Computed values

HSE06 predicts that a Si dangling bond (backed by two N and one O) with B in place of the Si near the interface of Si2N2O on Si(001) (3.5 Å into the amorphous Si2N2O from interface 1) (remark: one site in one model; not checked against measurements) has a passivation reaction energy (negative if exothermic) exchanging atoms with α-rhombohedral B and Si (Fermi level at mid-gap of Si) of -1.03 eV.